Computed values

At the r2SCAN level, the orthorhombic NiW2B2 (010) surface (Immm, no. 71) (film thickness 4.5 Å) shows a surface energy σ of 3.15 J m-2. At the r2SCAN level, the orthorhombic Sn3Mg4 (100) surface (Immm, no. 71) (film thickness 4.9 Å) shows a surface energy σ of 0.63 J m-2. At the HSEsol level, the monoclinic Sn2Ag8Mg (100) surface (C2/m, no. 12) (film thickness 14.6 Å) (remark: doubtful: it includes the strain energy of another functional's geometry) shows a surface energy σ of 0.84 J m-2. According to r2SCAN, the orthorhombic Ga2CrSb2 (010) surface (Ibam, no. 72) (film thickness 11.7 Å) has a surface energy σ of 0.45 J m-2. According to PET-OMAD-S (machine-learned potential), the (10-10) surface of Mg4Rh2Ag3 (P-3m1) (7.7 Å film) has a surface energy σ of 1.47 J m-2. According to SOGGA, the (010) surface of WRuCu2Al6 (Amm2) (8.5 Å film) (remark: doubtful: it includes the strain energy of another functional's geometry) has a surface energy σ of 1.69 J m-2. At the MACE-MPA-0 (machine-learned potential) level, the orthorhombic TlK2PO4 (100) surface (Imm2, no. 44) (film thickness 11.3 Å) shows a surface energy σ of 0.34 J m-2. At the MEAM (force field) level, the orthorhombic Ni5Fe (010) surface (Cmmm, no. 65) (film thickness 5.2 Å) shows a surface energy σ of 1.97 J m-2. According to HSE06, the tetragonal ordered In0.8Ga0.2As (100) surface (I-4m2, no. 119) (film thickness 6.4 Å) has a surface energy σ of 0.59 J m-2. According to PBEsol+U, the (001) surface of HoB12 (Fm-3m) (7.4 Å film) (remark: doubtful: the run may have ended in a false, metastable or unconverged electronic or spin state) has a surface energy σ of 4.36 J m-2. According to r²SCAN+D4, the (100) surface of RbHS (Cmcm) (12.2 Å film) (remark: doubtful: it includes the strain energy of another functional's geometry) has a surface energy σ of 0.22 J m-2. According to HSE06, the monoclinic GaKSe2 (001) surface (C2/c, no. 15) (film thickness 16.1 Å) has a surface energy σ of 0.30 J m-2. At the SG4 level, the monoclinic V2NiSe4 (010) surface (C2/m, no. 12) (film thickness 6.7 Å) (remark: doubtful: it includes the strain energy of another functional's geometry) shows a surface energy σ of 0.72 J m-2. According to PBEsol, the orthorhombic AlGa2Sr (001) surface (Pnma, no. 62) (film thickness 5.7 Å) has a surface energy σ of 0.87 J m-2. According to EAM (force field), the tetragonal ordered W0.625Mo0.375 (110) surface (P4/mmm, no. 123) (film thickness 6.7 Å) has a surface energy σ of 2.42 J m-2. According to r2SCAN, the orthorhombic VTi2O6 (100) surface (Pnnm, no. 58) (film thickness 9.3 Å) has a surface energy σ of 0.98 J m-2. According to BLYP, the tetragonal Bi2PdLa (101) surface (P4/nmm, no. 129) (film thickness 8.4 Å) (remark: doubtful: it includes the strain energy of another functional's geometry) has a surface energy σ of 0.37 J m-2. At the PET-OMAD-S (machine-learned potential) level, the (10-10) surface of Sc3PdAl3Si2 (P-62m) (11.4 Å film) shows a surface energy σ of 1.53 J m-2. According to PBEsol, the tetragonal Ti2HfSi2 (101) surface (P4/mbm, no. 127) (film thickness 6.0 Å) has a surface energy σ of 2.53 J m-2. According to PBEsol, the tetragonal ordered Sn0.5Ge0.5Se2 (101) surface (P-42c, no. 112) (film thickness 5.0 Å) has a surface energy σ of 0.08 J m-2. According to r²SCAN+SOC, the (11-20) surface of TaCu2 (P6/mmm) (8.4 Å film) has a surface energy σ of 2.44 J m-2. According to PBEsol, the (001) surface of Pd2B (Pnnm) (6.2 Å film) has a surface energy σ of 2.17 J m-2. According to r²SCAN+rVV10, the trigonal Ni3Sr2 (10-10) surface (P-3m1, no. 164) (film thickness 14.0 Å) (remark: doubtful: it includes the strain energy of another functional's geometry) has a surface energy σ of 1.29 J m-2. At the HSE06 level, the tetragonal CuCo2Ru (100) surface (I-4m2, no. 119) (film thickness 7.0 Å) (remark: doubtful: it includes the strain energy of another functional's geometry) shows a surface energy σ of 2.00 J m-2.